HSE06 gives a silicon monovacancy near the interface of Al2O3 with the (001) face of silicon (4.6 Å into the Si from interface 2, the lower (001) face of Si against Al2O3, at a site bonded to 4 Si) (remark: one site in one model) a net spin moment, q = +2 of 0.00 Bohr magnetons and a minimum silicon–silicon separation across the vacancy in the +2 charge state of 2.82 Å.
HSE06 predicts that interstitial F near the interface of amorphous HfO2 on amorphous InGaZn4O7 (0.4 Å into the amorphous InGaZn4O7 from interface 2, bonded to 2 Hf at charge +1, bonded to 1 Hf at charge -1) (remark: one site in one model; the defect moves or rebonds away from this site) has a net spin moment, q = +1 of 0.00 Bohr magnetons, a shortest bond distance from the F atom, to a neighbouring Hf, charge state +1 of 2.107 Å and an intrinsic atomic orbital (IAO) partial charge of F in charge state +1 of -0.54 e.
HSE06 predicts that N-decorated O vacancy near the interface of amorphous ZrO2 on amorphous SiO2 (d_int = 1.2 Å (in a-ZrO2, from interface #1)) (remark: one site in one model; the defect moves or rebonds away from this site) has a net spin moment, q = +4 of 1 Bohr magnetons, a shortest bond distance from the N atom, to a neighbouring O, charge state +4 of 1.316 Å, an intrinsic atomic orbital (IAO) partial charge of N in charge state +4 of 0.07 e and a maximum Hirshfeld spin moment on a single atom (N), charge state +4 of 0.53 Bohr magnetons.
HSE06 gives an In vacancy near the heterointerface of In0.5Ga0.5As grown pseudomorphically on InP(001) (8.1 Å from the interface 1 plane, in In0.5Ga0.5As, coordinated to 4 As) (remark: one site in one model) a net spin moment, q = -1 of 2 Bohr magnetons, a minimum arsenic–arsenic separation across the vacancy in the -1 charge state of 3.60 Å and a maximum Hirshfeld spin moment on a single atom (As), charge state -1 of 0.49 Bohr magnetons.